At the HISS level, an ordinary bond between two Si atoms near the boundary between SiO2 and Si0.75Ge0.25(001) epitaxially strained to Si (1.5 Å into the Si0.75Ge0.25 from interface 1, total charge 0, reaction: Si-Si + H2O → Si-OH + H-Si) (remark: one path at one site in one model; a route with other bond changes is lower; more than one step, with one saddle converged; HSE06 and r2SCAN have different tops; not checked against measurements) shows an E_a (forward) of 3.10 eV and a reverse reaction barrier of 3.08 eV. According to r²SCAN+rVV10, a normal Si-O bond close to the Si(001)/HfSiO4 interface (0.1 Å into the Si from interface 1, the upper (001) face of Si against HfSiO4, total charge 0, reaction: among the atoms of Si-O + H2O, a step that breaks O-H and forms Si-O and O-H) (remark: one path at one site in one model; a more direct path may be much lower; not checked against measurements) has an E_a (forward) of 1.80 eV and a reverse reaction barrier of 0.56 eV. According to HSE06, a T4-type C adatom (directly above a second-layer C) with a dangling bond backed by three Si, near SiO2 on the polar faces of 4H-SiC (0.5 Å into the amorphous SiO2 from interface 1, the Si face, (0001), of 4H-SiC against SiO2, total charge 0, reaction: among the atoms of C• + H2O, a step that breaks Si-C and O-H and forms C-H) (remark: one path at one site in one model; a more direct path may be much lower; the start is hardly a minimum; not checked against measurements) has an E_a (forward) of 0.01 eV.